Computed values

Compound, System, Method, Remark, Transition-state energy referenced to the vapour-phase reactant [eV]
CH₃CH₂I* → C₂H₅* + I* on Ir(111) at a MeCp precoverage of 1.9 nm⁻², in-plane cell area 1.61 nm², RPBE//rev-vdW-DF2, any barrier to entering the layer is left out; further bonds break past the saddle, 0.85
CH₃CH(CH₃)OH(ads) → CH₃C(CH₃)OH(ads) + H(ads) on Mo(110) at a PF₃ precoverage of 3.6 nm⁻², in-plane cell area 1.12 nm², r2SCAN+rVV10//rev-vdW-DF2, the same calculation in rev-vdW-DF2 missed its lab check on clean surfaces' barriers; any barrier to entering the layer is left out, -0.55
SiH₃CH₃* → SiH₂CH₃* + H* step on Si-terminated Mo₃Si(110) at a CH₃ precoverage of 7.4 nm⁻², in-plane cell area 1.35 nm², RPBE//rev-vdW-DF2, "the layer has a lower arrangement that the search missed; the layer rearranges into a higher form than its reference, and a lower one may exist; any barrier to entering the layer is left out", 1.32
the reaction Sc(acac)3* → Sc(CH3C(O)CHC(CH2)O)(acac)2* + H* on Al/Sc-terminated Al3Sc(111) precovered with 6.9 H per nm², "2.03 nm² cell, acac: acetylacetonate", rev-vdW-DF2, this method missed its lab check on clean surfaces' barriers; the search may have missed a lower arrangement of the layer; any barrier to entering the layer is left out, -1.24
reaction Ni(iPr-amd)2* → Ni(iPr-amd)* + iPr-amd* on Al/Ni-terminated NiAl(110) precovered with 21.9 Ni per nm², "1.64 nm² cell, iPr-amd: N,N'-diisopropylacetamidinate", r2SCAN+rVV10//rev-vdW-DF2, "the same calculation in rev-vdW-DF2 missed its lab check on clean surfaces' barriers; the barrier may be far too high, as the path may not begin at the reactant's lowest pose; the surface itself rearranges; may include the slab's own magnetism; the program warned about an electronic state", -4.61
H₂O₂(ads) → OOH(ads) + H(ads) on Rh(111) at a PF₃ precoverage of 3.0 nm⁻², in-plane cell area 1.01 nm², rev-vdW-DF2, "this method missed its lab check on clean surfaces' barriers; any barrier to entering the layer is left out; only an estimate, as no saddle converged; further bonds break past the saddle", -0.23
the reaction SiH3CH3* → SiH2CH3* + H* on Ru/Si-terminated CsCl-type RuSi(110) precovered with 13.4 O per nm², 0.97 nm² cell, r2SCAN+rVV10//rev-vdW-DF2, "the same calculation in rev-vdW-DF2 missed its lab check on clean surfaces' barriers; the layer has a lower arrangement that the search missed; the surface itself rearranges; counts from the reactant's rearranged layer; the top may be too high, as its layer is in a higher form than the reactant's; may include a further rebuilding of the surface; the barrier may be too low, as DFT didn't follow the whole path", 1.02
the reaction SiH4* → SiH3* + H* on Ni/Si-terminated NiSi(111) precovered with 1.9 Me-amd per nm², "1.54 nm² cell, Me-amd: N,N'-dimethylacetamidinate", r2SCAN+rVV10//rev-vdW-DF2, the same calculation in rev-vdW-DF2 missed its lab check on clean surfaces' barriers; the search may have missed a lower arrangement of the layer, -0.07
HCHO* → CH₂* + O* on Ru(0001) precovered with 1.3 cod nm⁻², "1.59 nm² cell, cod: 1,5-cyclooctadiene", RPBE//rev-vdW-DF2, any barrier to entering the layer is left out, 0.29
Al(N(CH₃)₂)2(EtCp)(ads) → Al(N(CH₃)₂)2(ads) + EtCp(ads) on RuAl(110) with mixed Al/Ru termination, -, r2SCAN+rVV10//rev-vdW-DF2, the same calculation in rev-vdW-DF2 missed its lab check; the slab's lower magnetic state isn't used, -3.89
reaction Ni(CH2CHCH2)(Cp)* → Ni(CH2CCH2)(Cp)* + H* on Ni-terminated δ-Ni2Si(100) (axes b < a < c) precovered with 7.6 H per nm², in-plane cell area 1.05 nm², r2SCAN+rVV10//rev-vdW-DF2, "the same calculation in rev-vdW-DF2 missed its lab check on clean surfaces' barriers; the surface itself rearranges; the layer rearranges into a higher form than its reference, and a lower one may exist; only an estimate, as no saddle converged", -1.24
the reaction SiH2I2* → SiH2I* + I* on Si-terminated NbSi2(10-12) precovered with 9.1 Cl per nm², 1.53 nm² cell, optB88-vdW//rev-vdW-DF2, "the same calculation in rev-vdW-DF2 missed its lab check on clean surfaces' barriers; the layer has a lower arrangement that the search missed; the surface itself rearranges; counts from the reactant's rearranged layer; the top may be too high, as its layer is in a higher form than the reactant's; the search may have missed a lower arrangement of the layer; may include a further rebuilding of the surface", 2.28
"SiCl₄* → SiCl₃* + Cl* step on Co/Si-terminated CoSi(100) carrying 3.2 preadsorbed N,N'-dimethylacetamidinate (Me-amd) ligands per nm²", "1.56 nm² cell, Me-amd: N,N'-dimethylacetamidinate", rev-vdW-DF2, "this method missed its lab check on clean surfaces' barriers; the layer has a lower arrangement that the search missed; the barrier may be too low, as DFT didn't follow the whole path; a lower path may have been missed; any barrier to entering the layer is left out", -0.07
Si₂Cl₆(ads) → 2 SiCl₃(ads) on TaSi₂(10-12) (Si-terminated) with a preadsorbed Ta coverage of 17.7 nm⁻², in-plane cell area 1.53 nm², RPBE//rev-vdW-DF2, "the layer has a lower arrangement that the search missed; only an estimate, as no saddle converged; a reactant or product has no intact minimum", -0.33
reaction SiCl4* → SiCl3* + Cl* on Si-terminated PtSi(011) (axes b < a < c) precovered with 3.8 PF3 per nm², in-plane cell area 1.58 nm², RPBE//rev-vdW-DF2, "the layer has a lower arrangement that the search missed; the barrier may be too high, as the path starts above the reactants' lowest state; the surface itself rearranges; the layer rearranges into a higher form than its reference, and a lower one may exist", 2.44
"SiHCl₃* → SiCl₃* + H* on Br-precovered, Si-terminated tetragonal MoSi₂(112) (6.5 Br/nm²)", in-plane cell area 1.24 nm², rev-vdW-DF2, "this method missed its lab check on clean surfaces' barriers; the layer has a lower arrangement that the search missed; the surface itself rearranges; counts from the reactant's rearranged layer; the top may be too high, as its layer is in a higher form than the reactant's", 1.27